Calculated properties

GaAl2As3 (gallium aluminum arsenide) [I-4m2, tetragonal] / HSE06@PBE / computed bandgap: 2.04 eV
Fe-Co-Ni compound Fe2CoNi [Pmmm, orthorhombic] / DFT (PBE) / ΔHf: 0.00 eV per atom
MoCoSi (molybdenum cobalt silicide) [F-43m, cubic], (110) surface, 5.9 Å thick / DFT (PBE) / vacuum work function: 4.72 eV
Al2In2BP5 [Cm, monoclinic] / DFT (PBE) / me*: 0.47 m_0
In2NAs [P3m1, trigonal] / revPBE / density of states within about 0.2 eV of the Fermi energy: 0.185 states/eV per atom
rock-salt KCl [Fm-3m], (001) surface, 18.7 Å film / DFT (PBEsol) / surface energy per unit area: 0.13 J/m2; vs measured: surface energy 0.11 J/m² (single crystal, (001) face, 298 K, in air, cleavage)
CoPd [P-6m2], (11-20) surface, 4.0 Å film / DFT (PBEsol) / net magnetic moment μ: 1.14 μ_B/atom
B31 nickel monosilicide, (001) surface, 5.6 Å thick / DFT (PBE) / vacuum work function: 4.30 eV; vs measured: NiSi (Pnma): work function 4.82 eV
MgZn3S4 (magnesium zinc sulfide) [Pmm2, orthorhombic], P atom occupying a S lattice site (P_S) (next to 2 Mg and 2 Zn), +3% equibiaxial strain parallel to (001), P doping level 25% / DFT (LDA) (remark: doubtful) / net magnetic moment of the simulation cell (spin only): 0.001 μB / largest atomic spin magnetic moment: 0.000 μB
HfTiSi2 [Pmn21] / SCAN / density of states within about 0.4 eV of the Fermi energy: 0.320 states/eV per atom
SnSi2CGe2 [P3m1, trigonal], (11-20) surface, 3.8 Å thick / PBEsol+D3(BJ) / IP: 4.94 eV
Hf2ZrTiS8 (hafnium zirconium titanium sulfide) [P2/m, monoclinic] / PBE+D3(BJ) / average distance from Hf to its 6 nearest neighbors: 2.532 Å